DFT results

An O atom (neighbours Zn at 1.99 Å (which has 4 O), In at 2.20 Å (5 O), In at 2.21 Å (6 O), In at 2.28 Å (6 O)) in amorphous In-Ga-Zn oxide (In:Ga:Zn = 4:2:3) (defect-free, quenched sample 4, 1 eV broadening, energy scale calibrated to ZnO's measured peak) was studied in r2SCAN with half a core hole (remark: such values missed their lab check; a learned potential made the glass), where its O K-edge absorption onset at a cross section of 0.25 Mb equals 531.21 eV, its centre of gravity of the oxygen K-edge X-ray absorption spectrum over 528–548 eV equals 538.33 eV, its position of the 1st of 3 absorption peaks at the O K edge equals 533.0 eV, its energy position of oxygen K-edge XANES peak 2 of 3 equals 535.1 eV and its O K-edge absorption peak energy (3rd of 3 peaks) equals 537.4 eV.
An O atom (neighbours Ga at 1.86 Å (which has 4 O), In at 2.20 Å (6 O), In at 2.22 Å (5 O), In at 2.29 Å (5 O)) in low-density amorphous InGaZnO4 (5.53 g/cm³) (defect-free, melt-quenched sample 1, broadened by 1 eV, energy scale aligned to the experimental peak of ZnO) was studied in r2SCAN with half a core hole (remark: such values missed their lab check; a learned potential made the glass), where its O K-edge absorption onset at a cross section of 0.25 Mb equals 531.81 eV, its centre of gravity of the oxygen K-edge X-ray absorption spectrum over 528–548 eV equals 538.83 eV, its position of the 1st of 2 absorption peaks at the O K edge equals 533.7 eV and its energy position of oxygen K-edge XANES peak 2 of 2 equals 540.3 eV.
Within r2SCAN with a full core hole, an O atom (neighbours Ga at 1.88 Å (which has 4 O), Zn at 1.96 Å (4 O), In at 2.06 Å (6 O)) in amorphous In-Ga-Zn-O (In:Ga:Zn = 2:2:1) (defect-free, melt-quenched sample 4, broadened by 1 eV, energy scale aligned to the experimental peak of ZnO) (remark: such values missed their lab check; a learned potential made the glass) is found to have an O K-edge absorption onset at a cross section of 0.25 Mb of 531.52 eV, a centre of gravity of the oxygen K-edge X-ray absorption spectrum over 528–548 eV of 538.46 eV, a position of the 1st of 3 absorption peaks at the O K edge of 534.6 eV, an energy position of oxygen K-edge XANES peak 2 of 3 of 536.6 eV and an O K-edge absorption peak energy (3rd of 3 peaks) of 545.8 eV.
An O atom (neighbours Zn at 1.90 Å (which has 4 O), Ga at 1.97 Å (5 O), In at 2.05 Å (6 O)) in amorphous In-Ga-Zn-O (In:Ga:Zn = 2:1:1) (defect-free, melt-quenched sample 3, broadened by 1 eV, energy scale aligned to the experimental peak of ZnO) was studied in r2SCAN with a full core hole (remark: such values missed their lab check; a learned potential made the glass), where its O K-edge absorption onset at a cross section of 0.25 Mb equals 531.51 eV, its centre of gravity of the oxygen K-edge X-ray absorption spectrum over 528–548 eV equals 538.63 eV, its position of the 1st of 4 absorption peaks at the O K edge equals 533.8 eV, its energy position of oxygen K-edge XANES peak 2 of 4 equals 537.8 eV, its O K-edge absorption peak energy (3rd of 4 peaks) equals 539.6 eV and its O K-edge XANES peak energy (peak 4 of 4) equals 541.3 eV.
Within LAK with a full core hole on r2SCAN geometries, an O atom (neighbours Zn at 1.96 Å (which has 4 O), In at 2.05 Å (4 O), In at 2.14 Å (5 O); 2.45 Å from the defect) at an O vacancy (charge +2; the missing O was bonded to 2 In and 1 Ga; nearest metals In at 2.2 Å, Ga at 2.5 Å, In at 2.5 Å, Zn at 3.4 Å and In at 3.9 Å) in amorphous In-Ga-Zn-O (In:Ga:Zn = 1:1:2) (1 eV broadening applied, energy calibrant: measured ZnO peak) (remark: such values missed their lab check; a learned potential made the glass; includes a lasting rearrangement of the glass) is found to have an O K-edge absorption onset at a cross section of 0.25 Mb of 530.80 eV, a centre of gravity of the oxygen K-edge X-ray absorption spectrum over 528–548 eV of 537.97 eV, a position of the 1st of 2 absorption peaks at the O K edge of 532.0 eV and an energy position of oxygen K-edge XANES peak 2 of 2 of 536.4 eV.
An O atom (neighbours Ga at 1.90 Å (which has 4 O), Zn at 1.96 Å (3 O), Zn at 2.03 Å (5 O), Zn at 2.07 Å (3 O); 2.93 Å from the defect) at an O vacancy (charge 0; the missing O was bonded to 1 Ga and 3 Zn; nearest metals Ga at 1.6 Å, Zn at 1.6 Å, Zn at 1.9 Å, Zn at 2.5 Å and Zn at 3.3 Å) in amorphous In-Ga-Zn oxide (In:Ga:Zn = 1:3:6) (1 eV broadening, energy scale calibrated to ZnO's measured peak) was studied in r2SCAN with a full core hole (remark: such values missed their lab check; a learned potential made the glass), where its O K-edge absorption onset at a cross section of 0.25 Mb equals 532.33 eV, its centre of gravity of the oxygen K-edge X-ray absorption spectrum over 528–548 eV equals 538.89 eV, its position of the 1st of 3 absorption peaks at the O K edge equals 534.3 eV, its energy position of oxygen K-edge XANES peak 2 of 3 equals 537.6 eV and its O K-edge absorption peak energy (3rd of 3 peaks) equals 546.1 eV.
Within LAK with a full core hole on r2SCAN geometries, the mean spectrum of 8 random O atoms in indium zinc oxide (amorphous, 1 In per 1 Zn) (defect-free, melt-quenched sample 4, broadened by 1 eV, energy scale aligned to the experimental peak of ZnO) (remark: such values missed their lab check; a learned potential made the glass) is found to have an O K-edge absorption onset at a cross section of 0.25 Mb of 531.56 eV, a centre of gravity of the oxygen K-edge X-ray absorption spectrum over 528–548 eV of 538.23 eV, a position of the 1st of 2 absorption peaks at the O K edge of 534.0 eV and an energy position of oxygen K-edge XANES peak 2 of 2 of 536.7 eV.
An O atom (neighbours Zn at 1.84 Å (which has 3 O), Zn at 1.92 Å (4 O), Zn at 2.01 Å (4 O), Zn at 2.12 Å (5 O); 2.83 Å from the defect) at an O vacancy (charge +2; the missing O was bonded to 2 In and 1 Zn; nearest metals In at 2.3 Å, Zn at 2.3 Å, In at 2.7 Å, Zn at 2.8 Å and Zn at 2.9 Å) in indium zinc oxide (amorphous, 1 In per 3 Zn) (1 eV broadening applied, energy calibrant: measured ZnO peak) was studied in r2SCAN with half a core hole (remark: such values missed their lab check; a learned potential made the glass), where its O K-edge absorption onset at a cross section of 0.25 Mb equals 531.51 eV, its centre of gravity of the oxygen K-edge X-ray absorption spectrum over 528–548 eV equals 538.95 eV, its position of the 1st of 2 absorption peaks at the O K edge equals 534.7 eV and its energy position of oxygen K-edge XANES peak 2 of 2 equals 537.2 eV.
A hydroxyl's O at interstitial H (charge +1) in amorphous In-Ga-Zn oxide (In:Ga:Zn = 5:1:6) was studied in r2SCAN with half a core hole (remark: such values missed their lab check; a learned potential made the glass; some sites include a lasting rearrangement of the glass), where its average oxygen K-edge X-ray absorption threshold of 16 sites, taken where the cross section reaches 0.25 Mb with 1 eV broadening and calibration against the measured peak of ZnO equals 533.24 eV, its oxygen K-edge X-ray absorption threshold, lowest of 16 sites, taken where the cross section reaches 0.25 Mb with 1 eV broadening and calibration against the measured peak of ZnO equals 532.51 eV, its onset energy E_onset of the O K absorption edge at 0.25 Mb (largest of 16 site values, 1 eV broadening, calibrated against the measured ZnO peak) equals 533.79 eV, its O K-edge NEXAFS onset scatter (1σ, N = 16 sites) equals 0.41 eV, its mean O K-edge absorption threshold energy over the 8 sites coordinated to 2 In and 1 Zn (defined at 0.25 Mb, 1 eV broadening, energy axis calibrated on the measured ZnO peak) equals 533.18 eV and its mean O K-edge absorption threshold energy over the 5 sites coordinated to 1 In and 2 Zn (defined at 0.25 Mb, 1 eV broadening, energy axis calibrated on the measured ZnO peak) equals 533.33 eV.
Within LAK with a full core hole on r2SCAN geometries, the O atom (of those within 4 Å) whose 1s level changes most at an O vacancy (charge +2) in amorphous In-Ga-Zn-O (In:Ga:Zn = 1:3:2) (remark: such values missed their lab check; a learned potential made the glass; some sites include a lasting rearrangement of the glass) is found to have an average oxygen K-edge X-ray absorption threshold of 16 sites, taken where the cross section reaches 0.25 Mb with 1 eV broadening and calibration against the measured peak of ZnO of 532.09 eV, an oxygen K-edge X-ray absorption threshold, lowest of 16 sites, taken where the cross section reaches 0.25 Mb with 1 eV broadening and calibration against the measured peak of ZnO of 531.23 eV, an onset energy E_onset of the O K absorption edge at 0.25 Mb (largest of 16 site values, 1 eV broadening, calibrated against the measured ZnO peak) of 532.87 eV, an O K-edge NEXAFS onset scatter (1σ, N = 16 sites) of 0.45 eV, a mean O K-edge absorption threshold energy over the 5 sites coordinated to 2 Ga and 1 Zn (defined at 0.25 Mb, 1 eV broadening, energy axis calibrated on the measured ZnO peak) of 531.86 eV and a mean O K-edge absorption onset over the 3 sites bonded to 3 Ga (cross-section threshold 0.25 Mb, 1 eV broadening, calibrated to the measured ZnO peak) of 532.31 eV.
Within r2SCAN with a full core hole, the mean spectrum of 8 random O atoms in amorphous In-Ga-Zn-O (In:Ga:Zn = 1:2:1) (defect-free, melt-quenched sample 4, broadened by 1 eV, energy scale aligned to the experimental peak of ZnO) (remark: such values missed their lab check; a learned potential made the glass) is found to have an O K-edge absorption onset at a cross section of 0.25 Mb of 532.22 eV, a centre of gravity of the oxygen K-edge X-ray absorption spectrum over 528–548 eV of 538.55 eV and an oxygen K-shell absorption peak energy Ep (only peak) of 534.3 eV.
Within LAK with a full core hole on r2SCAN geometries, an O atom (neighbours Zn at 1.94 Å (which has 4 O), Zn at 1.94 Å (4 O), Zn at 1.94 Å (4 O), Zn at 2.27 Å (5 O)) in amorphous In-Ga-Zn-O (In:Ga:Zn = 1:1:4) (defect-free, melt-quenched sample 3, broadened by 1 eV, energy scale aligned to the experimental peak of ZnO) (remark: such values missed their lab check; a learned potential made the glass) is found to have an O K-edge absorption onset at a cross section of 0.25 Mb of 531.50 eV, a centre of gravity of the oxygen K-edge X-ray absorption spectrum over 528–548 eV of 538.48 eV, a position of the 1st of 2 absorption peaks at the O K edge of 533.2 eV and an energy position of oxygen K-edge XANES peak 2 of 2 of 537.2 eV.
An O atom (neighbours Ga at 1.82 Å (which has 4 O), Zn at 1.95 Å (5 O), Zn at 2.00 Å (4 O)) in amorphous In-Ga-Zn-O (In:Ga:Zn = 5:1:3) (defect-free, melt-quenched sample 4, broadened by 1 eV, energy scale aligned to the experimental peak of ZnO) was studied in r2SCAN with a full core hole (remark: such values missed their lab check; a learned potential made the glass), where its O K-edge absorption onset at a cross section of 0.25 Mb equals 531.98 eV, its centre of gravity of the oxygen K-edge X-ray absorption spectrum over 528–548 eV equals 538.60 eV, its position of the 1st of 3 absorption peaks at the O K edge equals 534.1 eV, its energy position of oxygen K-edge XANES peak 2 of 3 equals 537.2 eV and its O K-edge absorption peak energy (3rd of 3 peaks) equals 542.6 eV.
Within r2SCAN with a full core hole, the O atom (of those within 4 Å) whose 1s level changes most at an O vacancy (charge 0) in amorphous In-Ga-Zn-O (In:Ga:Zn = 10:1:1) (remark: such values missed their lab check; a learned potential made the glass; most sites may ionize in a larger cell; some sites include a lasting rearrangement of the glass) is found to have an average oxygen K-edge X-ray absorption threshold of 14 sites, taken where the cross section reaches 0.25 Mb with 1 eV broadening and calibration against the measured peak of ZnO of 531.27 eV, an oxygen K-edge X-ray absorption threshold, lowest of 14 sites, taken where the cross section reaches 0.25 Mb with 1 eV broadening and calibration against the measured peak of ZnO of 530.85 eV, an onset energy E_onset of the O K absorption edge at 0.25 Mb (largest of 14 site values, 1 eV broadening, calibrated against the measured ZnO peak) of 531.55 eV, an O K-edge NEXAFS onset scatter (1σ, N = 14 sites) of 0.19 eV, a mean O K-edge absorption threshold energy over the 3 sites coordinated to 2 In and 1 Ga (defined at 0.25 Mb, 1 eV broadening, energy axis calibrated on the measured ZnO peak) of 531.34 eV and a mean O K-edge absorption onset over the 5 sites bonded to 4 In (cross-section threshold 0.25 Mb, 1 eV broadening, calibrated to the measured ZnO peak) of 531.17 eV.
Within r2SCAN with half a core hole, an O atom (neighbours Ga at 1.86 Å (which has 4 O), Ga at 1.92 Å (5 O), In at 2.14 Å (6 O)) in amorphous In-Ga oxide (In:Ga = 3:1) (defect-free, quenched sample 2, 1 eV broadening, energy scale calibrated to ZnO's measured peak) (remark: such values missed their lab check; a learned potential made the glass) is found to have an O K-edge absorption onset at a cross section of 0.25 Mb of 531.86 eV, a centre of gravity of the oxygen K-edge X-ray absorption spectrum over 528–548 eV of 539.50 eV, a position of the 1st of 5 absorption peaks at the O K edge of 533.8 eV, an energy position of oxygen K-edge XANES peak 2 of 5 of 539.0 eV, an O K-edge absorption peak energy (3rd of 5 peaks) of 541.6 eV and an O K-edge XANES peak energy (peak 4 of 5) of 544.1 eV.
Within r2SCAN with a full core hole, an O atom (neighbours Ga at 1.87 Å (which has 4 O), In at 2.15 Å (6 O), In at 2.19 Å (6 O); 3.26 Å from the defect) at an O vacancy (charge +2; the missing O was bonded to 1 In and 2 Ga; nearest metals Ga at 1.8 Å, In at 2.3 Å, Ga at 2.7 Å, Ga at 2.8 Å and In at 3.2 Å) in indium gallium oxide (amorphous, 1 In per 1 Ga) (1 eV broadening applied, energy calibrant: measured ZnO peak) (remark: such values missed their lab check; a learned potential made the glass; includes a lasting rearrangement of the glass) is found to have an O K-edge absorption onset at a cross section of 0.25 Mb of 531.39 eV, a centre of gravity of the oxygen K-edge X-ray absorption spectrum over 528–548 eV of 538.59 eV, a position of the 1st of 2 absorption peaks at the O K edge of 533.4 eV and an energy position of oxygen K-edge XANES peak 2 of 2 of 538.2 eV.
Within r2SCAN with a full core hole, an O atom (of a hydroxyl; neighbours Zn at 1.99 Å (which has 4 O), In at 2.13 Å (5 O), Zn at 2.41 Å (5 O); H at 1.000 Å; 1.0 Å from the defect) at interstitial H (charge +1; as a hydroxyl; nearest metals Zn at 2.4 Å, Zn at 2.4 Å, In at 2.6 Å, Zn at 2.8 Å and Zn at 2.9 Å) in amorphous In-Ga-Zn-O (In:Ga:Zn = 3:1:1) (1 eV broadening applied, energy calibrant: measured ZnO peak) (remark: such values missed their lab check; a learned potential made the glass) is found to have an O K-edge absorption onset at a cross section of 0.25 Mb of 532.96 eV, a centre of gravity of the oxygen K-edge X-ray absorption spectrum over 528–548 eV of 539.56 eV, a position of the 1st of 3 absorption peaks at the O K edge of 535.8 eV, an energy position of oxygen K-edge XANES peak 2 of 3 of 538.7 eV and an O K-edge absorption peak energy (3rd of 3 peaks) of 546.3 eV.
Within r2SCAN with a full core hole, an O atom (neighbours Ga at 1.82 Å (which has 4 O), Zn at 2.01 Å (4 O), In at 2.08 Å (4 O); 2.77 Å from the defect) at an O vacancy (charge +2; the missing O was bonded to 1 Ga and 3 Zn; nearest metals Ga at 2.1 Å, Zn at 2.2 Å, Zn at 2.3 Å, Zn at 2.7 Å and Zn at 3.2 Å) in amorphous In-Ga-Zn oxide (In:Ga:Zn = 2:1:2) (1 eV broadening, energy scale calibrated to ZnO's measured peak) (remark: such values missed their lab check; a learned potential made the glass; includes a lasting rearrangement of the glass) is found to have an O K-edge absorption onset at a cross section of 0.25 Mb of 531.47 eV, a centre of gravity of the oxygen K-edge X-ray absorption spectrum over 528–548 eV of 538.53 eV, a position of the 1st of 3 absorption peaks at the O K edge of 533.3 eV, an energy position of oxygen K-edge XANES peak 2 of 3 of 536.6 eV and an O K-edge absorption peak energy (3rd of 3 peaks) of 543.6 eV.
An O atom (neighbours In at 2.08 Å (which has 5 O), In at 2.14 Å (5 O), In at 2.23 Å (5 O), In at 2.26 Å (6 O)) in amorphous In2O3 (defect-free, quenched sample 3, 1 eV broadening, energy scale calibrated to ZnO's measured peak) was studied in LAK with a full core hole on r2SCAN geometries (remark: such values missed their lab check; a learned potential made the glass), where its O K-edge absorption onset at a cross section of 0.25 Mb equals 531.64 eV, its centre of gravity of the oxygen K-edge X-ray absorption spectrum over 528–548 eV equals 538.27 eV, its position of the 1st of 3 absorption peaks at the O K edge equals 533.2 eV, its energy position of oxygen K-edge XANES peak 2 of 3 equals 538.7 eV and its O K-edge absorption peak energy (3rd of 3 peaks) equals 546.6 eV.
An O atom (neighbours In at 2.06 Å (which has 4 O), Ga at 2.14 Å (5 O), In at 2.19 Å (5 O), Zn at 2.28 Å (5 O); 2.59 Å from the defect) at an O vacancy (charge +2; the missing O was bonded to 3 In and 1 Ga; nearest metals In at 2.2 Å, In at 2.4 Å, Ga at 2.6 Å, In at 2.8 Å and In at 3.8 Å) in amorphous In-Ga-Zn-O (In:Ga:Zn = 4:1:1) (1 eV broadening applied, energy calibrant: measured ZnO peak) was studied in r2SCAN with a full core hole (remark: such values missed their lab check; a learned potential made the glass), where its O K-edge absorption onset at a cross section of 0.25 Mb equals 530.23 eV, its centre of gravity of the oxygen K-edge X-ray absorption spectrum over 528–548 eV equals 538.10 eV, its position of the 1st of 5 absorption peaks at the O K edge equals 530.7 eV, its energy position of oxygen K-edge XANES peak 2 of 5 equals 534.3 eV, its O K-edge absorption peak energy (3rd of 5 peaks) equals 536.5 eV and its O K-edge XANES peak energy (peak 4 of 5) equals 539.6 eV.
An O atom (of a hydroxyl; neighbours Ga at 1.84 Å (which has 4 O), Ga at 1.87 Å (5 O); H at 1.006 Å; 1.01 Å from the defect) at interstitial H (charge +1; as a hydroxyl; nearest metals Ga at 2.3 Å, Ga at 2.4 Å, Ga at 2.4 Å, Ga at 2.8 Å and Ga at 3.0 Å) in glassy Ga2O3 (1 eV broadening applied, energy calibrant: measured ZnO peak) was studied in r2SCAN with half a core hole (remark: such values missed their lab check; a learned potential made the glass), where its O K-edge absorption onset at a cross section of 0.25 Mb equals 534.53 eV, its centre of gravity of the oxygen K-edge X-ray absorption spectrum over 528–548 eV equals 540.80 eV, its position of the 1st of 2 absorption peaks at the O K edge equals 536.7 eV and its energy position of oxygen K-edge XANES peak 2 of 2 equals 540.5 eV.